Compound, Symmetry, Case, Theory, Remark, Result
4H-silicon carbide, -, "nitrogen-magnesium pair (N_C–Mg_Si), 4H polytype, charge +1, spin 1, on the hexagonal site of C and the quasi-cubic site of Si, about Cs symmetry, nucleus: Si with 4 C at 1.87 to 1.90 Å, 1.87 Å from the atom with the most spin, mean of 2 alike", PBEsol on HSE06 geometries, the isotropic part lacks core polarization, isotropic ²⁹Si hyperfine coupling a 6.79 MHz; axial ²⁹Si hyperfine coupling b (A∥ = a + 2b) -0.59 MHz
CaMgSi2O6 glass, -, "one Ar atom, at one cell's bottleneck, in a ring of 1 Ca, 2 Mg, 3 Si and 6 O atoms, centred 1.97 Å from the nearest atom of the undisturbed glass, closest contact Ar to O 2.52 Å, at the transition state", r²SCAN+rVV10, a learned potential made the glass; bonds of the glass change, Bader charge of Ar -0.04 e; largest displacement of an atom of the glass 1.88 Å; strain energy of the glass 1.41 eV; strain energy that stays once the gas is removed 0.63 eV
"oxidative addition of CH3CH2I to Ir(acac)(cod) in the gas phase, giving Ir(C2H5)(acac)(cod)I", -, "acac: acetylacetonate, cod: 1,5-cyclooctadiene", PBE0-D3(BJ)//ωB97X-D3(BJ), the same calculation in ωB97M-V missed its lab check on activation energies; backside and radical paths weren't searched, "activation enthalpy at 298 K (from separated reactants, singlet path) 120.9 kJ/mol"
reaction Ni(CH2CHCH2)(Cp)* → Ni(CH2CHCH)(Cp)* + H* on Al/Ni-terminated NiAl(110) precovered with 2.1 CH3CH(CH2)CH3 per nm², -, surface cell area 0.94 nm², harmonic transition-state theory on RPBE//rev-vdW-DF2, "may be too fast, as any rise to the separated fragments isn't counted", "log10 of the reaction probability per collision from the gas (300 °C, if the layer doesn't block it) -22.7"
wurtzite GaN, P63mc, "B on Ga's site next to O on N's site, charge +1, Cs symmetry, local vibrational mode: the 6th highest of 10, mostly of atoms other than the defect's B and O, in a phonon gap", r2SCAN, -, "share of the mode's kinetic energy (on an N 1.53 Å from the defect's B, the higher in share of 2 such) 0.49; share of the mode's kinetic energy (on an N 1.53 Å from the defect's B, the lower in share of 2 such) 0.34"
Si(100)(2×1) with two H atoms per dimer (one on each Si), -, "etch step H2O2(g) → H2O (near the surface, with no covalent bond to it) + O (on the site's neighbour Si and the site's own Si), with the surface's Si-Si (the named bond) parted (the first reaction of H2O2 near the Si-Si back bond of (*Si)2(*SiH)Si(OH)), 1.18 nm² surface cell", HSE06-D3(BJ)//r²SCAN+rVV10, not checked against measurements, adsorption energy before reaction (negative if bound) -0.46 eV; reaction energy (from the separated reactants to the product) -5.21 eV
"Si0.5Ge0.5(100)-(2×1), with one H on each dimer atom", -, "etch step (*Si)GeH3 + *Ge-H → *Si + *Ge + GeH4(g) (GeH4 leaving, with a neighbour's H; once the site has reacted with 2 H2), at the Ge that starts bonded to H at 1.53, H at 1.53, H at 1.54 and Si at 2.40 Å, whose 2.40 Å bond breaks, 1.22 nm² cell", transition-state theory on RPBE//r²SCAN+rVV10, r2SCAN+rVV10 missed its lab check on barriers; one random arrangement of the alloy, log10 of the rate constant of crossing the barrier in s⁻¹ (25 °C) -9.0; log10 of the rate constant of crossing the barrier in s⁻¹ (250 °C) 0.8; log10 of the rate constant of crossing the barrier in s⁻¹ (600 °C) 6.0
reaction Cu(hfac)(cod)(g) + 3/2 [AlI3]2(g) + 7/2 H2(g) → CuAl2(s) + Al(hfac)I2(g) + cod(g) + 7 HI(g), -, "cod: 1,5-cyclooctadiene, hfac: hexafluoroacetylacetonate", RPBE//rev-vdW-DF2, "this method missed its lab check, putting depositions too far uphill", electronic reaction energy 4.90 eV; reaction free energy with each gas at 1 bar (200 °C) 2.45 eV; reaction free energy with each gas at 1 bar (300 °C) 2.00 eV; reaction free energy with each gas at 1 bar (400 °C) 1.55 eV
α-cristobalite SiO2(101) surface with 4.9 single silanol groups/nm², -, "reaction O-H* + SiMe2Cl2 → O-SiMe2Cl* + HCl (first ligand exchange), 1.63 nm² supercell", RPBE//r²SCAN+rVV10, r2SCAN+rVV10 missed its lab check on barriers, "activation barrier (from the adsorbed state) 1.12 eV; transition-state energy (relative to the separated reactants) 1.26 eV; reverse barrier (from the adsorbed products) 0.98 eV; overall barrier (largest rise from any state to a later one, desorption included) 1.26 eV"
(-111)-oriented monoclinic HfO2 after surface hydroxylation (2.3 × 10¹⁴ terminal and 2.3 × 10¹⁴ bridging OH groups/cm²), -, "surface Hf atom (bonded to 6 O, and to I of the adsorbate; 1.8 Å below the adsorbate-free surface's top heavy atom; one of 2 alike) beside intact adsorbed SiI4, adsorbed at a surface density of 0.76 × 10¹⁴ per cm²", r²SCAN ΔSCF on r²SCAN+rVV10 geometries, "its lab check passed, but had no case like this; partly dissociated, with a bond stretched by over 18%; its calibration, in a metal, may not carry over; at best metastable, as a reacted form is lower; less sure for a transition metal in a compound", "core-level Hf 4f7/2 binding energy (from the vacuum level of the adsorbate-free surface, calibrated to one measured line) 21.39 eV"
amorphous In-Ga-O with In:Ga = 1:5, -, "O atom (bonded to 1 In and 2 Ga; 2.62 Å from the defect) at interstitial H (charge +1; as a hydroxyl; nearest metals Ga at 2.3 Å, Ga at 2.5 Å, Ga at 2.7 Å, In at 2.9 Å and In at 3.1 Å)", r2SCAN, "not checked against measurements; a learned potential made the glass; without the cell's charged background, about 0.2 eV higher per unit of positive charge; with the core hole its sign may differ", initial-state O 1s binding-energy shift (relative to its element's mean in the defect-free film) -0.20 eV; initial-state O 1s binding-energy shift (relative to the same atom without the defect) 0.12 eV
adsorbate-free (111) surface of CoSi2 with Si/Co/Si as its top three atomic layers, -, "N atom (bonded to 2 N, and to Co of the surface) of intact adsorbed benzotriazole, adsorbed at a surface density of 0.91 × 10¹⁴ per cm²", PBEsol ΔSCF on r²SCAN+rVV10 geometries, "its lab check passed, but had no case like this", "core-level N 1s binding energy (from the Fermi level, calibrated to one measured line) 400.71 eV"
initially clean Nb(110) after adsorption of 9.8 Br atoms per nm², -, "removal of one surface atom as NbBr5(g), 0.92 nm² surface cell", RPBE//r²SCAN+rVV10, not checked against measurements; an upper bound, "removal energy (at the easiest site found, with any ligands taken from the surface) 2.70 eV"
gaseous RuOBr2, -, name: dibromooxoruthenium, binary-encounter-Bethe (BEB) theory on Hartree-Fock orbitals with an ωB97M-V threshold, "not checked against measurements; Hartree-Fock's electronic state differs from DFT's, so it's rougher; a ground state's spin is unsure", total electron-impact ionization cross section at 10 eV 0.0237 Å²; total electron-impact ionization cross section at 12 eV 0.362 Å²
solid Ni(C8H16N3S2)2 (C8H16N3S2 has SMILES CCN(CC)C([S-])=NC(=S)N(C)C), -, "molecular crystal, space group P21/c, 2 formula units per primitive cell", r²SCAN+rVV10//rev-vdW-DF2, the same calculation in rev-vdW-DF2 missed its lab check on differences between like compounds; melting and decomposition are ignored; a very soft mode may overstate the entropy and pressure, log10 of the vapor pressure in Pa (25 °C) -17.7; log10 of the vapor pressure in Pa (275 °C) 0.1; log10 of the vapor pressure in Pa (325 °C) 1.9; log10 of the vapor pressure in Pa (375 °C) 3.4; sublimation temperature at a vapor pressure of 1 Torr 606 K
the reaction C2H2* → CHC* + H* on Mo/Si-terminated tetragonal MoSi2(110), -, -, optB88-vdW//rev-vdW-DF2, not checked against measurements, reaction energy (each species adsorbed separately) 1.11 eV
Ti3SiC2, P63/mmc, "Ir on Ti's site, the lowest of the inequivalent sites", PBEsol on r²SCAN geometries, not checked against measurements, solution energy (against bulk Ir and bulk Ti) 2.17 eV
"fluorinated wurtzite ZnO(10-10), with 11.9 F per nm²", -, "ligand transfer F* + SnCl2 → Cl* + SnFCl, which hands Cl to a top Zn atom (originally bonded to 4 F and 1 O), 1.34 nm² cell", rev-vdW-DF2//r²SCAN+rVV10, "not checked against measurements; the surface is metastable, as it has a lower form", "adsorption energy before reaction (negative if bound) -1.10 eV; reaction energy (from the separated reactants to the separated products) -0.32 eV; reaction energy (from the separated reactants to the adsorbed products, before desorption) -1.52 eV; desorption energy of the gaseous product 1.20 eV"
Al7ScN8, Cm, "bismuth atom occupying an aluminum lattice site, ordered alloy, Wyckoff position 2a, coordinated by 4 N at an average distance of 1.91 Å, chemical potentials referenced to the elemental phases", HSE06, not checked against measurements, formation energy with Fermi level in mid gap 6.84 eV; most stable charge with Fermi level in mid gap 0.00 e; formation energy with Fermi level at valence band top (charge +2) 2.72 eV; formation energy with Fermi level at valence band top (charge +1) 4.53 eV; formation energy with Fermi level at valence band top (charge 0) 6.84 eV; formation energy with Fermi level at valence band top (charge -1) 11.12 eV
amorphous In-Ga-Zn-O (In:Ga:Zn = 3:2:1), -, "O atom (bonded to 1 In and 2 Ga; 3.09 Å from the defect) at an O vacancy holding one H (charge +1; as H on metal; the missing O was bonded to 2 In, 1 Ga and 1 Zn; nearest metals Ga at 1.9 Å, Zn at 2.1 Å, In at 2.3 Å, In at 2.7 Å and In at 3.2 Å)", r2SCAN, "not checked against measurements; a learned potential made the glass; without the cell's charged background, about 0.2 eV higher per unit of positive charge; with the core hole its sign may differ", initial-state O 1s binding-energy shift (relative to its element's mean in the defect-free film) 0.20 eV; initial-state O 1s binding-energy shift (relative to the same atom without the defect) 0.11 eV
YAl3N4, Cm, "lithium interstitial (Li_i), ordered structure, atoms exchanged with the bulk elements", r²SCAN with HSE06 band edges, a lower state may be missing; not checked against measurements, formation energy with Fermi level in mid gap -0.36 eV; most stable charge with Fermi level in mid gap 1 e
"Sn(OH)3-NHSn(OH)3 + H3PO4 reaction in water (Sn–N cleavage, cluster model of an oxidized Sn nitride surface)", -, "with 3 extra explicit water molecules and 1 M etchant, route where the new group first attaches to the metal", ωB97M-V/C-PCM//B3LYP-D4, "this method missed its lab check; the change with temperature is unreliable; rough, as its top isn't a saddle; the metal has fewer neighbors than in many solids, so may react far more easily than its film; the metal may hold too few waters; ωB97M-V's barriers on metals are below measured ones; forms with a further bridge, which can be much lower, were left out", "log10 of the Eyring rate per bond in s⁻¹ (80 °C, 1 mol/L of etchant) 2.6; log10 of the Eyring rate per bond in s⁻¹ (160 °C, 1 mol/L of etchant) 4.5"
a P vacancy near the interface of pseudomorphic In0.5Ga0.5As on InP(001), -, "2.3 Å into the InP from interface 1, at a site bonded to 4 In", HSE06, one site in one model, "net spin moment (charge state +3) 0.00 μB; shortest distance across the vacancy, In-In (charge state +3) 5.10 Å"
Si28B24N54C8H10 model of amorphous SiBCN with 8 at.% hydrogen, -, "reaction B-N + HBr → B-Br + H-N of one molecule with one B-N bond, at one 1.46 Å bond selected for its low-energy transition state, attacked B coordinated to 2 N and 1 C, leaving N to 1 B and 2 Si at 109° and 114° to that bond", PBE0-D3(BJ) on r²SCAN+rVV10 geometries, the same calculation in r2SCAN+rVV10 missed its lab check on reaction energies; the glass is a bond-switching model; this glass's gap and easiest reactions may be those of defects; the molecule falls apart with no barrier; the attacked bond doesn't fully break, "reaction energy (from the free gas and the empty glass, negative if favourable) -1.31 eV"